Calculated properties

LAK on r2SCAN geometries run on low-density a-InGaZnO4 (ρ = 4.75 g/cm³), O atom (of a hydroxyl; neighbours Zn at 2.03 Å (which has 4 O), Zn at 2.09 Å (4 O), In at 2.15 Å (5 O); H at 0.980 Å; 0.98 Å from the defect) at interstitial H (charge +1; as a hydroxyl; nearest metals Zn at 2.4 Å, In at 2.5 Å, Zn at 2.8 Å, Zn at 2.9 Å and Ga at 3.2 Å) (remark: such values missed their lab check; a learned potential made the glass; includes a lasting rearrangement of the glass) finished: quadrupole coupling C_Q of ¹⁷O = -5.47 MHz, field-gradient asymmetry η = 0.66
r2SCAN with semicore states run on a-InGaZnO (In:Ga:Zn = 3:1:2), O atom (bonded to 2 In and 2 Zn at 1.93 to 2.35 Å), quenched, defect-free, sample ID 6 (remark: such values missed their lab check; a learned potential made the glass) finished: quadrupole coupling C_Q of ¹⁷O = -1.67 MHz
HSE06 on r2SCAN geometries run on a-InGaZnO (In:Ga:Zn = 2:1:1), O atom (bonded to 2 In, 1 Ga and 1 Zn; 3.82 Å from the defect) at an O vacancy holding two H (charge 0; as two H on metals; the missing O was bonded to 4 In; nearest metals In at 1.9 Å, In at 2.4 Å, In at 2.6 Å, In at 3.5 Å and In at 3.6 Å) (remark: such values missed their lab check; a learned potential made the glass; includes a lasting rearrangement of the glass) finished: quadrupole coupling C_Q of ¹⁷O = 3.10 MHz